Simulation summary

DFT-PBEsol predicts that WMoGe2Si2 (C2/m) (biaxial ε∥ = -0.75%, (010) plane) has a longest distance from Mo to its first shell of neighbours of 2.658 Å and a strain normal to the (010) plane of 0.417 %.
DFT-PBE gives HfNb2MoN4 (Cm) (uniaxially strained by +1.5% along [001]) a longest distance from Mo to its first shell of neighbours of 2.207 Å and a mean transverse strain of -0.377 %.
DFT-PBEsol predicts that ordered Mo0.5W0.5O3 (Amm2) (biaxial ε∥ = +0.8%, (001) plane) has a longest distance from Mo to its first shell of neighbours of 1.896 Å and a strain normal to the (001) plane of -0.762 %.
DFT-PBEsol gives Cr3WMo2N6 (Cm) (uniaxially strained by -2% along [010]) a longest distance from Mo to its first shell of neighbours of 2.170 Å and a mean transverse strain of 0.484 %.
rev-vdW-DF2 gives MoReS3Se (Pmm2) (-0.8% uniaxial strain along [010]) a longest distance from Mo to its first shell of neighbours of 2.543 Å and a mean transverse strain of 0.090 %.
DFT (LDA) predicts that MnMoO4 (manganese molybdate) (Cmmm) (biaxial ε∥ = -0.5%, (010) plane) has a longest distance from Mo to its first shell of neighbours of 1.979 Å and a strain normal to the (010) plane of 0.213 %.
DFT-PBE predicts that TaW3Mo3 (Cm) (biaxial ε∥ = +1%, (001) plane) has a longest distance from Mo to its first shell of neighbours of 3.265 Å and a strain normal to the (001) plane of -0.823 %.
PBE+D3(BJ) gives ordered W0.5Mo0.5O2 (Cm) (pressure: 3 GPa) a longest distance from Mo to its first shell of neighbours of 2.054 Å and a change in volume of -4.195 %.
DFT-PBE predicts that Ti3MoN2 (Imm2) has a longest distance from Mo to its first shell of neighbours of 2.091 Å.
rVV10 predicts that PtMo3Te8 (Pmm2) has a longest distance from Mo to its first shell of neighbours of 3.118 Å.
DFT-r2SCAN predicts that ordered Si0.25Ge1.75Mo (Pm) (biaxial ε∥ = +1.5%, (001) plane) has a longest distance from Mo to its first shell of neighbours of 2.862 Å and a strain normal to the (001) plane of -0.709 %.
PBE+D3(BJ) gives Mo3WS8 (Imm2) (+0.5% biaxial strain in the (010) plane) a longest distance from Mo to its first shell of neighbours of 2.410 Å and a strain normal to the (010) plane of -0.164 %.
DFT-r2SCAN gives Hf2TiMoSi4 (Pm) (-1% biaxial strain in the (001) plane) a longest distance from Mo to its first shell of neighbours of 2.744 Å and a strain normal to the (001) plane of 1.042 %.
DFT-PBE gives HfW3Mo2N6 (C2/m) (-3.6% biaxial strain in the (001) plane) a longest distance from Mo to its first shell of neighbours of 2.244 Å and a strain normal to the (001) plane of 2.035 %.
rVV10 predicts that WMo3Te8 (Pmm2) (+1% biaxial strain in the (010) plane) has a longest distance from Mo to its first shell of neighbours of 2.776 Å and a strain normal to the (010) plane of -0.554 %.
DFT-PBE predicts that TaMo5 (Cmmm) (biaxial ε∥ = +1%, (001) plane) has a longest distance from Mo to its first shell of neighbours of 3.243 Å and a strain normal to the (001) plane of -0.655 %.
DFT-PBE predicts that W4MoN5 (Amm2) has a longest distance from Mo to its first shell of neighbours of 2.238 Å.
DFT-r2SCAN predicts that ordered W0.5Mo0.5N (Imm2) (biaxial ε∥ = -0.8%, (010) plane) has a longest distance from Mo to its first shell of neighbours of 2.197 Å and a strain normal to the (010) plane of 0.504 %.
DFT-PBEsol predicts that Mo2CrN3 (Cmc21) (biaxial ε∥ = +1.2%, (001) plane) has a longest distance from Mo to its first shell of neighbours of 2.180 Å and a strain normal to the (001) plane of -0.808 %.
DFT-PBE gives MoGeSi (Cmcm) (biaxial ε∥ = -1%, (010) plane) a longest distance from Mo to its first shell of neighbours of 2.766 Å and a strain normal to the (010) plane of 0.451 %.
DFT-r2SCAN predicts that W2MoGeSi5 (Cm) (biaxial ε∥ = +1%, (100) plane) has a longest distance from Mo to its first shell of neighbours of 2.658 Å and a strain normal to the (100) plane of -0.324 %.
DFT-r2SCAN predicts that NbW2Mo (P2/m) (biaxial ε∥ = +2%, (001) plane) has a longest distance from Mo to its first shell of neighbours of 2.819 Å and a strain normal to the (001) plane of -1.704 %.
DFT-PBE gives V2TaMoO8 (Cmmm) (-1.5% uniaxial strain along [100]) a longest distance from Mo to its first shell of neighbours of 2.032 Å and a mean transverse strain of 0.416 %.
PBE+D3(BJ) gives Mo4S6SeTe (Pm) (pressure: 8 GPa) a longest distance from Mo to its first shell of neighbours of 2.668 Å and a change in volume of -9.636 %.